Compound & Space group & Case & measured & Theory & Remark & ΔHf [eV/atom] \\
\hline
orthorhombic Ag1 Cu1 Pd7 Sn3 & Imm2 & - & - & HSE & - & -0.55 \\
In2B2P3As & P3m1 & - & - & r²SCAN & - & 0.02 \\
W2NbS2Se2Te2 & P3m1 & - & - & r2SCAN+D3(BJ) & - & -0.60 \\
Fe2TeSeS2 & Pm & - & - & WC & doubtful: it includes the strain energy of another functional's geometry & -0.34 \\
hexagonal indium selenobromide & P6_3mc & - & - & RPA@r2SCAN & - & -0.85 \\
orthorhombic copper cadmium tin selenide & Pmm2 & - & - & r²SCAN & doubtful: it includes the strain energy of another functional's geometry & -0.42 \\
monoclinic Ga8 La1 Sr1 & C2/m & - & - & MACE-MPA-0 (machine-learned potential) & - & -0.47 \\
trigonal C1 Mo1 N1 Zr1 & P3m1 & - & - & RPA@r2SCAN & - & -0.41 \\
trigonal Cl6 Fe2 Pb1 & P-31m & - & - & GGA-PBEsol & - & -0.84 \\
HgAsP & C2 & - & - & RPA@r2SCAN & doubtful: it includes the strain energy of another functional's geometry & 0.14 \\
monoclinic Ag1 Au2 Pd3 Sn8 & Pm & - & - & GGA-PBEsol & - & -0.33 \\
tetragonal Bi2 O2 Pb5 & P4/mmm & - & - & SevenNet-0 (machine-learned potential) & doubtful: it relaxed to a cell whose proportions differ from the given one's by over 8% & -0.33 \\
tetragonal Ge1 In2 S4 & I-4m2 & - & - & PET-OMat-S (machine-learned potential) & - & -0.35 \\
monoclinic Hf3 N1 V1 & C2/m & - & - & GGA-PBEsol & - & -0.70 \\
tetragonal plutonium antimonide & P4/mmm & - & PuSb (Fm-3m): formation enthalpy = -0.77732 eV/atom (298 K) & MACE-MPA-0 (machine-learned potential) & - & -0.69 \\
orthorhombic Cd1 Se1 Zr3 & Cmcm & - & - & GGA-PBEsol & - & -0.53 \\
Co2NiRuAl4 & Pmm2 & - & - & GGA-PBEsol & - & -0.65 \\
Heusler ScPt2Al & - & - & - & GGA-PBEsol & - & -1.12 \\
rhombohedral Al4 Ir1 Ni2 Pt1 & R-3m & - & - & DFT-LDA & - & -0.86 \\
orthorhombic Mo5 Pd1 Ta1 Ti1 & Immm & - & - & r²SCAN & - & 0.01 \\
orthorhombic S1 Se1 Sn1 & Ima2 & - & - & PBEsol+D3 & doubtful: it relaxed to a cell whose proportions differ from the given one's by over 8% & -0.28 \\
orthorhombic Au1 Na1 Se1 & Cmme & - & - & WC & doubtful: it includes the strain energy of another functional's geometry & -0.56 \\
C4H9NO2Te & P-1 & - & - & r2SCAN+D3(BJ)-ATM & - & -0.37 \\
monoclinic ordered ScAl0.5In0.5S3 & Cm & - & - & MS1 & doubtful: it includes the strain energy of another functional's geometry & -1.38 \\
SrZrSO6 & P312 & - & - & HSE & - & -2.28 \\
tetragonal dimanganese phosphide & I4/mcm & - & - & GGA-PBEsol & - & -0.38 \\
tetragonal O3 Se1 Zn4 & I-42m & - & - & WC & doubtful: it includes the strain energy of another functional's geometry & -1.17 \\
tetragonal Ge1 O6 Ta1 Y1 & P4_2nm & - & - & r²SCAN & - & -2.89 \\
EuSnSeTe & I-4m2 & - & - & r²SCAN & doubtful: it includes the strain energy of another functional's geometry & -1.21 \\
tetragonal Ag5 O4 P1 Te1 & P4/nmm & - & - & GGA-PBEsol & - & -0.85 \\
anatase-type zirconium(IV) oxide & - & - & ZrO2 (monoclinic, P21/c): formation enthalpy = -3.78 eV/atom (298 K) & HSE & doubtful: it includes the strain energy of another functional's geometry & -3.64 \\
rhombohedral ordered In0.2Ga0.2Al0.6Sb & R3m & R3m chemical order, 7% hetero-pairs & - & PET-MAD-S 1.6 (machine-learned potential) & - & -0.24 \\